Simulation summary

Compound & Space group & Method & Remark & Result \\
\hline
WRuCoPd & Pmmm & hybrid DFT (HSE06) & - & average DOS within approximately ±0.2 eV of the Fermi level 0.430 states/eV per atom; spin polarization ratio near the Fermi energy 21.35 %; largest local magnetic moment (spin contribution) 2.010 μ_B \\
TaPt & P4/nmm & DFT (PBEsol) & - & average DOS within approximately ±0.2 eV of the Fermi level 0.466 states/eV per atom; Fermi velocity averaged over the Fermi surface 5.559 10⁵ m/s; Voigt–Reuss–Hill shear modulus 89.19 GPa; E$_{Hill}$ 239.5 GPa; second-order elastic constant C$_{11}$ 313.3 GPa; second-order elastic constant C$_{12}$ 262.1 GPa \\
SrMnF6 & R-3m & r2SCAN+rVV10 & doubtful & m$_e$* 2.16 m₀ \\
Y$_3$CuSi$_2$Al$_3$ & P-62m & SCAN & - & volume 19.1 Å3/atom \\